r²SCAN run on AgAlO2 (P63/mmc), +0.75% biaxial strain in the (11-20) plane finished: min. optical phonon freq. at Γ (imag. as negative) = 51.87 1/cm, one-third of the trace of the high-frequency dielectric tensor = 5.327, directionally averaged long-wavelength refractive index = 2.308